Calculated properties

Compound, Space group, System, Functional, Remark, ¹⁷O A-tensor eigenvalue of smallest magnitude [MHz], ¹⁷O A-tensor eigenvalue of intermediate magnitude [MHz], ¹⁷O HFC principal value A_ii (greatest in magnitude) [MHz], A_iso^core(¹⁷O) [MHz]
hafnium oxide (HfO2), Pca21, "scandium–vacancy defect pair (Sc_Hf–V_O), charge +2, spin 1/2, on the O site with 3 Hf at a mean 2.10 Å, about C1 symmetry, nucleus: O with 2 Hf at 2.06 to 2.18 Å and 1 Sc at 2.09 Å, 2.73 Å from the atom with the most spin", HSE06, the electron may be partly the host's own, 0.11, 0.24, -12.3, 3.28
sinoite (N2OSi2), -, "carbon–phosphorus defect pair (C_N–P_Si), charge -1, spin 1/2, about C1 symmetry, nucleus: O with 2 Si at 1.60 to 1.62 Å, 3.87 Å from the atom with the most spin", HSE06, this charge is never the stable one, -5.96, -6.26, -7.86, 0.27
hafnium zirconium oxide (HfZrO4), Pc, "iron replacing hafnium (Fe_Hf), polar orthorhombic phase, Hf and Zr in alternate (001) planes, charge +1, spin 5/2, about C1 symmetry, nucleus: O with 1 Fe at 1.88 Å, 1 Hf at 2.11 Å and 1 Zr at 2.23 Å, 1.88 Å from the atom with the most spin", HSE06, "a lower, rearranged state exists", 2.27, -3.73, -13.4, 1.45
theta-Al2O3, C2/m, "nitrogen–vacancy defect pair (N_O–V_O), charge 0, spin 1/2, on the O site with 3 Al at a mean 1.83 Å and the O site with 4 Al at a mean 1.93 Å, about Cs symmetry, nucleus: O with 3 Al at 1.76 to 1.89 Å, 3.43 Å from the atom with the most spin, mean of 2 alike", HSE06, this charge is never the stable one, -8.92, -8.98, -15.1, 1.32
monoclinic ZrO2, P21/c, "Co on Zr's site, charge +2, spin 5/2, about C1 symmetry, nucleus: O with 1 Co at 2.18 Å and 2 Zr at 2.25 to 2.30 Å, 2.18 Å from the atom with the most spin", HSE06, "a lower, rearranged state exists; the ground state is unsure", 0.78, 7.62, -68.6, 24.9
rutile GeO2, -, "iron replacing germanium (Fe_Ge), charge +1, spin 3/2, about D2h symmetry, nucleus: O with 3 Ge at 1.88 to 1.91 Å, 3.92 Å from the atom with the most spin, mean of 8 alike", HSE06, -, 0.01, -0.01, -0.89, 0.11
A-La2O3, -, "manganese replacing lanthanum (Mn_La), charge +2, spin 1, about C3v symmetry, nucleus: O with 1 Mn at 1.68 Å and 3 La at 2.72 to 2.85 Å, 1.68 Å from the atom with the most spin, mean of 3 alike", HSE06, -, -0.29, 12.7, -23.7, 1.95